DFT results

## C8H5ClIN3 in Pna21
r2SCAN+rVV10 results
C–H nearest-neighbor distance: 1.08 angstrom
C–N nearest-neighbor distance: 1.33 angstrom
nearest-neighbour N–N distance: 1.33 angstrom
nearest-neighbour C–C distance: 1.39 angstrom
C–Cl nearest-neighbor distance: 1.74 angstrom
C–I nearest-neighbor distance: 2.06 angstrom

## Ba5Sn2Te2 in Cmce
r2SCAN+rVV10 results
convex hull distance ΔE_hull: 0.0 meV/atom
cohesive energy per atom: 3.98 eV per atom
crystallographic density D_x: 5.31 g/cc
formation energy with SOC: -1.419 eV per atom

## Fr2AgGaCl6 in Fm-3m
r2SCAN+rVV10 results
average Bader volume of Fr: 37.9 Å³
average Bader volume of Ag: 18.9 Å³
average Bader volume of Ga: 9.4 Å³
average Bader volume of Cl: 27.6 Å³

## Ta7B4C4 in Immm
r2SCAN results
C11: 603 GPa
C12: 205 GPa
C13: 163 GPa
C22: 578 GPa
C23: 174 GPa
C33: 625 GPa

## MnNi5Sb in P4/mmm
r2SCAN+SOC results
total spin magnetisation (μ₀M_spin): 0.70 T

## HfPdSi in Pnma
r2SCAN results
Pd–Si nearest-neighbor distance: 2.48 angstrom
Hf–Si nearest-neighbor distance: 2.73 angstrom

## Mg3IrPd2Sn3 in P-62m
r2SCAN results
real dielectric function ε_1(633 nm): -6.1
ε_2 at 633 nm: 17

## C19H11Cl2MnN3 in P-1
r2SCAN+rVV10 results
Mn magnetic moment: 4.08 Bohr magnetons

## Y8As4P3S in R-3m
r2SCAN results
average Bader volume of Y: 15.3 Å³
average Bader volume of As: 32.9 Å³
average Bader volume of P: 31.4 Å³
average Bader volume of S: 28.9 Å³

## Ca2RhVO6 in P21/c
HSE06 results
calculated E_g: 1.69 eV

## Ti8IrAl2 in Immm
r2SCAN results
Ti 3d contribution to N(E_F) in states per eV per Ti atom: 0.89
Ir 5d contribution to N(E_F) in states per eV per Ir atom: 0.17
Al 3p contribution to N(E_F) in states per eV per Al atom: 0.21

## TlIr(PO4)2 in C2/m
HSE06 results
calculated smallest direct band-gap energy E_g,dir: 1.27 eV

## Ca3Ni7Ga2 in R-3m
r2SCAN results
average Bader volume of Ca: 12.8 Å³
average Bader volume of Ni: 16.1 Å³
average Bader volume of Ga: 14.2 Å³

## CCl2F2 in Fdd2
r2SCAN+rVV10 results
average Bader charge of C: 1.59 e
average Bader charge of Cl: -0.13 e
average Bader charge of F: -0.66 e

## Ag3IrBr8 in R-3m
r2SCAN+rVV10 results
mean interband ε″ (800–2500 nm): 2.6

## TlVO3 in Pbcm
r2SCAN results
average Bader volume of Tl: 27.1 Å³
average Bader volume of V: 7.7 Å³
average Bader volume of O: 16.2 Å³

## V2CrMn3 in P4/mmm
r2SCAN results
volume magnetization μ_0M: 0.15 T
electron spin polarisation at ε_F: 72 %

## C8H20F4O4Te in P21
r2SCAN+SOC results
valence-band spin splitting: 0.00 meV
spin-orbit-induced spin splitting in the conduction band: 22 meV

## Ba2Ir5B4 in Fmmm
r2SCAN results
(ρλ)_max (worst transport axis): 24.7 ×10⁻¹⁶ Ω m²

## K2Zn5P4 in Cmcm
r2SCAN results
average Bader charge of K: 0.78 e
average Bader charge of Zn: 0.62 e
average Bader charge of P: -1.16 e

## C7H9ClN4O in P-1
r2SCAN+rVV10 results
convex hull distance ΔE_hull: 141 meV/atom
cohesive energy per atom: 4.76 eV per atom
crystallographic density D_x: 1.64 g/cc

## Ba2Pd2Al in C2/c
r2SCAN results
5p orbital population per Ba atom (occupied states): 6.0
E_F-referenced center of mass of the occupied Ba 5p partial DOS: -14.01 eV
4d orbital population per Pd atom (occupied states): 9.5
E_F-referenced center of mass of the occupied Pd 4d partial DOS: -3.03 eV
3p orbital population per Al atom (occupied states): 2.6
E_F-referenced center of mass of the occupied Al 3p partial DOS: -2.04 eV

## Rb2K3LiI6 in C2/m
r2SCAN+rVV10 results
4p orbital population per Rb atom (occupied states): 6.0
barycentre of the filled part of the Rb 4p band referenced to the valence band edge E_v: -9.40 eV
3p orbital population per K atom (occupied states): 6.0
barycentre of the filled part of the K 3p band referenced to the valence band edge E_v: -12.43 eV
5p orbital population per I atom (occupied states): 5.7
barycentre of the filled part of the I 5p band referenced to the valence band edge E_v: -0.66 eV

## MgCoTeO6 in P-31c
r2SCAN+SOC results
MAE/V: 0.16 MJ/m³
magnetocrystalline anisotropy (MCA): 0.095 meV per magnetic atom